DFT results

orthorhombic As2 Ga3 P1 (100) surface (space group Imm2), thickness t = 7.9 Å by r²SCAN (remark: doubtful: it includes the strain energy of another functional's geometry) -> E_surf 0.76 J m-2
monoclinic lanthanum copper indium oxide (LaCu2InO4) (space group C2/m), (010) surface, thickness t = 7.3 Å by LDA (remark: doubtful: it includes the strain energy of another functional's geometry) -> E_surf 0.75 J m-2
orthorhombic magnesium cobalt oxide (MgCoO2) (space group Pmn21), (100) surface, thickness t = 9.8 Å by GGA-PBE (remark: not the ground state) -> E_surf 0.91 J m-2
W2Mo3 (space group C2/m), (100) surface, 19.4 Å film by r²SCAN (remark: doubtful: it includes the strain energy of another functional's geometry) -> E_surf 3.19 J m-2